First-principles data

r2SCAN+rVV10 predicts that Cmmm BiTi8O7(010) on Pnma PbBr2(001) has a shortest interfacial contact distance of 2.67 Å and an interface dipole potential of -0.304 eV.
r2SCAN+rVV10 gives P-3m1 MgCl2(0001) covered by Fm-3m Co2FeAl(111) a shortest interfacial contact distance of 2.93 Å and an interface dipole potential of 0.965 eV.
r2SCAN+rVV10 gives Pmc2_1 AlGaN2(100) [wurtzite (11-20)] covered by Fm-3m CoSi2(110) a shortest interfacial contact distance of 1.80 Å and an interface dipole potential of 1.13 eV.
r2SCAN+rVV10 predicts that Fm-3m CaO(100) covered by P6_222 TaGe2(10-10) has a shortest interfacial contact distance of 2.01 Å and an interface dipole potential of 2.48 eV.
r2SCAN+rVV10 predicts that P63/mmc Ru(10-11) on P42/nmc ZrO2(001), fit 2 has a shortest interfacial contact distance of 2.00 Å and an interface dipole potential of 0.400 eV.
r2SCAN+rVV10 gives P4_2/nmc HfO2(100) covered by Fm-3m TiN(100) a shortest interfacial contact distance of 2.00 Å and an interface dipole potential of 0.101 eV.
r2SCAN+rVV10 gives Cmcm TiSi2(010) on F-43m TiCoSb(110) a shortest interfacial contact distance of 2.46 Å and an interface dipole potential of 0.304 eV.
r2SCAN+rVV10 gives P6_3mc CdBr2(0001) [4H polytype] covered by Fm-3m Cu(110), fit 2 a shortest interfacial contact distance of 2.54 Å and an interface dipole potential of 0.558 eV.
r2SCAN+rVV10 predicts that P4_2/mnm GeO2(110) covered by Pmmn RuB2(001) has a shortest interfacial contact distance of 2.02 Å and an interface dipole potential of -2.54 eV.
r2SCAN+rVV10 gives Fm-3m MgO(100) covered by I4/mmm In(001) a shortest interfacial contact distance of 2.89 Å and an interface dipole potential of 0.719 eV.
r2SCAN+rVV10 predicts that Fm-3m VH2(111) on Fm-3m Li3Sb(111) has a shortest interfacial contact distance of 1.80 Å and an interface dipole potential of 1.28 eV.
r2SCAN+rVV10 predicts that Fd-3m MgAl2O4(111) on P3121 GeO2(10-10) has a shortest interfacial contact distance of 1.82 Å.
r2SCAN+rVV10 predicts that P42/mnm MoO2(100) on P63mc AlN(11-20) has a shortest interfacial contact distance of 1.75 Å and an interface dipole potential of 1.70 eV.
r2SCAN+rVV10 predicts that Imma Zn2SnO4(010) [spinel (110)] covered by P4/mmm Ba2Nb5O9(001) has a shortest interfacial contact distance of 2.54 Å and an interface dipole potential of -2.33 eV.
r2SCAN+rVV10 predicts that Pm-3m BaZrO3(100) covered by Pm-3m TiIr3(100) has a shortest interfacial contact distance of 2.07 Å and an interface dipole potential of 2.52 eV.
r2SCAN+rVV10 gives F-43m CuI(100) covered by Im-3m W(110) a shortest interfacial contact distance of 2.55 Å and an interface dipole potential of -0.0959 eV.